r²SCAN run on K3Au3H4F2 (space group Cm, #8) finished: heat of formation = -0.9 eV per atom
rVV10 run on LaBiO2I2 (space group P4mm, #99) (remark: without LO-TO splitting) finished: highest phonon wavenumber at q = 0 (without LO–TO splitting) = 423 1/cm
PET-OMat-S (machine-learned potential) run on Pb3SnSeTe3 (space group P4/mmm), +3% biaxial strain in the (001) plane (remark: without LO-TO splitting) finished: highest phonon wavenumber at q = 0 (without LO–TO splitting) = 124 1/cm
rev-vdW-DF2 run on HfSnS4 (space group P3m1, #156), -1.5% (0001) biaxial strain finished: E_strained − E_unstrained = 5.216 meV/atom, average in-plane normal stress (+ tensile, − compressive) = -2.455 GPa
GGA-PBEsol run on Cs2CaGeCl6 (space group Fm-3m, #225) finished: calculated E_g = 3.6 eV
SevenNet-0 (machine-learned potential) run on In2Al3As2Sb3 (space group R3m, #160), at the lattice parameters of In2Ga3As2Sb3 (remark: without LO-TO splitting) finished: highest phonon wavenumber at q = 0 (without LO–TO splitting) = 308 1/cm
HSEsol run on 15R-zinc sulfide, +3% (0001) biaxial strain (remark: doubtful: a label or description may not fit the structure that was computed) finished: calculated E_g = 3.0 eV [measured: unstrained ZnS (sphalerite, F-43m): band gap 3.54 eV (298 K)]
HSE run on Sc4GaN5 (space group Immm, #71) finished: calculated direct band gap = 1.911 eV